Computed values

Q: What does PBEsol give for the (001) surface of Li9BiSb2 (space group Immm) (6.9 Å film)?
A: The calculated smallest direct gap is 0.402 eV.

Q: What does HSE06 give for ordered TiIn0.5Ga0.5 (space group P4/mmm, no. 123)?
A: The density of states within about 0.4 eV of the Fermi level is 0.482 states/eV per atom.

Q: What does r2SCAN+SOC give for a neutral Pt interstitial in La2Pt3InGa4 (space group P-4m2) (30-atom cell)?
A: The density of states within about 0.4 eV of the Fermi level is 0.470 states/eV per atom.

Task: estimate the LDA result for CaAgAs (space group P-62m, no. 189).
Answer: formation energy -0.87 eV per atom

Q: What does r2SCAN+rVV10 give for MnPt2O6 (space group P-31m, no. 162)?
A: The electron effective mass is 1.07 electron masses.

Task: estimate the r2SCAN result for VTlF2 (space group R-3m, no. 166).
Answer: formation energy -2.10 eV per atom

Task: estimate the HSE06 result for the (11-20) surface of ScSe (space group P-6m2) (16.3 Å film).
Answer: work function 3.18 eV

Q: What does HSE12s give for ordered InAs0.2Sb0.8(11-20) surface (space group R-3m, no. 166) (4.2-Å-thick slab)?
A: The density of states within about 0.2 eV of the Fermi level is 0.208 states/eV per atom.

Q: What does rVV10 give for TaPdNiTe3 (space group P2_1/m, no. 11)?
A: The formation energy is -0.31 eV per atom.

Task: estimate the PBEsol result for Pd at the Ir position (PdIr) in YIrAl4Si2 (space group P4/mmm, no. 123) (1/4 substitution).
Answer: substitution energy 0.74 eV

Q: What does HSE06 give for KTlCl4(001) surface (space group I4_1/a, no. 88) (3.8-Å-thick slab)?
A: The mean distance to the nearest neighbour is 2.568 Å, the distance between the film's outermost nuclei is 2.647 Å and the shortest distance between two atoms is 2.442 Å.

Task: estimate the PBEsol result for a (001)-oriented film of CoPt (≈7 Å thick, Pt → Pd substitution at the outermost Pt sites).
Answer: magnetic moment 1.04 μB per atom

Q: What does PBEsol give for Fe at the Cr position (FeCr) in hexagonal Cr2N (16.7% Fe substitution)?
A: The density of states within about 0.4 eV of the Fermi level is 1.076 states/eV per atom, the spin polarisation near the Fermi level is -9.05 %, the net spin moment of the cell is 1.371 μB and the largest spin moment on one atom is 1.507 μB.

Task: estimate the LDA result for Sc3SeS2(100) surface (space group Immm, no. 71) (5.5-Å-thick slab) (remark: doubtful: it includes the strain energy of another functional's geometry).
Answer: surface energy 1.24 J/m²

Task: estimate the WC result for ordered CaSnAs0.5P0.5(110) surface (space group P4mm, no. 99) (11.8-Å-thick slab).
Answer: work function 3.75 eV

Task: estimate the r2SCAN+rVV10 result for neutral Pb on the Cr site (PbCr) in K2PbCr2O8 (space group R-3m, no. 166) (26-atom cell, chemical potentials of the pure elements) (remark: doubtful: it includes the strain energy of another functional's geometry).
Answer: formation energy 9.97 eV

Q: What does r2SCAN give for Nb2W2Mo(010) surface (space group Fmm2, no. 42) (4.5-Å-thick slab)?
A: The mean distance to the nearest neighbour is 2.610 Å, the distance between the film's outermost nuclei is 2.404 Å and the shortest distance between two atoms is 2.491 Å.

Task: estimate the HSE06 result for Mo2Zn(10-10) surface (space group P-3m1, no. 164) (7.7-Å-thick slab).
Answer: density of states within about 0.2 eV of the Fermi level 0.637 states/eV per atom

Q: What does HISS give for CaPd4In2 (space group I4/mcm, no. 140)?
A: The density of states within about 0.4 eV of the Fermi level is 0.334 states/eV per atom.

Task: estimate the mBEEF result for BeAg2SnS4 (space group I-42m) (remark: doubtful: it includes the strain energy of another functional's geometry).
Answer: formation energy -0.48 eV per atom

Q: What does HSE06 give for a (010)-oriented film of Ta2NbP (~14 Å thick, indexed on the ordered crystal's axes, outermost Nb replaced by Zr)?
A: The density of states within about 0.2 eV of the Fermi level is 0.507 states/eV per atom.

Task: estimate the HSE06 result for La3Pt2Si4(001) surface (space group C2/m, no. 12) (8.3-Å-thick slab).
Answer: density of states within about 0.2 eV of the Fermi level 0.664 states/eV per atom

Task: estimate the rVV10 result for a neutral interstitial H atom (H_i) in CoTcCl6 (space group P-31m, no. 162) (periodic cell with 24 atoms).
Answer: largest spin moment on one atom 2.267 μB

Q: What does PBEsol give for Mg4GaSn (space group P4/mmm, no. 123)?
A: The bulk modulus is 44 GPa.

Q: What does PET-MAD-S 1.6 (machine-learned potential) give for PdAu2(11-20) surface (space group R-3m, no. 166) (8.5-Å-thick slab)?
A: The surface energy is 1.31 J/m².

Q: What does PBEsol give for the (110) surface of MgMnAu2 (space group Fm-3m) (6.8 Å film)?
A: The magnetic moment is 1.04 μB per atom.

Task: estimate the PBEsol result for the neutral Sn vacancy (VSn) (7-fold site) in Co3Sn7 (space group Im-3m, no. 229) (periodic cell with 40 atoms).
Answer: density of states within about 0.4 eV of the Fermi level 0.457 states/eV per atom

Q: What does r2SCAN give for the neutral Sn vacancy (VSn) in SnSi5C6 (space group P-4m2, no. 115) (periodic cell with 48 atoms)?
A: The mean outward shift of the defect site's first shell of neighbours is 0.105 Å and the largest shift of a host atom is 0.105 Å.

Task: estimate the r2SCAN+D3(BJ) result for the neutral N vacancy (VN) (site 2 of 2) in Sc10Ge4N3 (space group I4/mmm, no. 139) (periodic cell with 34 atoms).
Answer: density of states within about 0.4 eV of the Fermi level 0.651 states/eV per atom

Task: estimate the PET-MAD-S 1.6 (machine-learned potential) result for In3PSb2 (space group P-3m1, no. 164).
Answer: formation energy -0.05 eV per atom

Q: What does r2SCAN give for Ru5PdGa5Pb (space group P1, no. 1) (two solute atoms far from each other)?
A: The lattice constant a is 7.482 Å, the lattice constant b is 7.469 Å, the lattice constant c is 7.582 Å and the shortest distance between the two Pb atoms is 4.299 Å.

Task: estimate the AM05+U result for Mg2ZnNiO4 (space group Pm, no. 6) (remark: doubtful: it includes the strain energy of another functional's geometry).
Answer: energy of mixing from MgZnO2 and MgNiO2 in the P3m1 structure -27.12 meV/atom